hybrid DFT (HSE06) gives Ba$_{2}$BeN$_{2}$ in C2/m, No. 12 a calculated energy gap of 1.74 eV.
r2SCAN+U predicts that La$_{3}$MoO$_{6}$ in R$\bar{3}$, No. 148 has a shear elastic modulus of 39 GPa and a Young's modulus of 105 GPa.
r2SCAN+rVV10 predicts that YCrNbO$_{7}$ in P$\bar{1}$, No. 2 has a total magnetic moment per atom of 0.00 μ_B/atom.
r2SCAN+rVV10 gives Ta$_{2}$SbO$_{7}$ in P2$_{1}$, No. 4 a total magnetic moment per atom of 0.00 μ_B/atom.
DFT (PBEsol) gives FePdAs$_{3}$Se in P2$_{1}$, No. 4 a formation enthalpy of -0.33 eV atom⁻¹.
hybrid DFT (HSE06) predicts that Y$_{4}$InN$_{5}$ in R$\bar{3}$m, No. 166 has a calculated energy gap of 1.64 eV.
r2SCAN+rVV10 gives AgRuS3 in P21 (no spin) a formation enthalpy of -0.44 eV atom⁻¹.
rev-vdW-DF2 gives LiSn$_{2}$As$_{2}$ in P$\bar{3}$m1, No. 164 a formation enthalpy of -0.25 eV atom⁻¹.
DFT (r2SCAN) predicts that NbAuSn$_{2}$ in P1, No. 1 has a D$_{calc}$ of 9.46 g cm⁻³, a decomposition energy ΔE$_{d}$ (compound minus competing phases) of 107 meV atom⁻¹, a cohesion energy of 4.14 eV atom⁻¹ and a DOS at the Fermi level of 0.55 per eV per atom.
DFT (r2SCAN) gives ZrRuO$_{4}$ in Cmmm, No. 65 a D$_{calc}$ of 6.03 g cm⁻³, a decomposition energy ΔE$_{d}$ (compound minus competing phases) of 115 meV atom⁻¹ and a cohesion energy of 6.24 eV atom⁻¹.
r2SCAN+rVV10 predicts that EuNi$_{3}$N$_{3}$ in C2/c, No. 15 has a highest magnetic moment on any atom of 6.41 μB, a saturation magnetic polarisation J$_{s}$ of 0.00 T, an absolute DOS spin polarization at E$_{F}$ of 0.00 % and an energy advantage of parallel spin alignment over the best alternative arrangement of -8 meV per magnetic atom.
r2SCAN+U+rVV10 predicts that MoF$_{4}$ in I4/mmm, No. 139 has a D$_{calc}$ of 4.56 g cm⁻³.
r2SCAN+rVV10 gives Ge2S3F2 in C2221 a V/N of 22.4 Å³ per atom.
DFT (r2SCAN) predicts that Sr$_{2}$AlS$_{3}$ in P$\bar{1}$, No. 2 has a D$_{calc}$ of 3.00 g cm⁻³, a decomposition energy ΔE$_{d}$ (compound minus competing phases) of 128 meV atom⁻¹ and a cohesion energy of 4.58 eV atom⁻¹.
r2SCAN+rVV10 predicts that BeNiHfS$_{4}$ in R$\bar{3}$m, No. 166 has a formation enthalpy of -1.19 eV atom⁻¹.
r2SCAN+U gives CaNiScO$_{4}$ in C2/c, No. 15 a formation enthalpy of -2.53 eV atom⁻¹.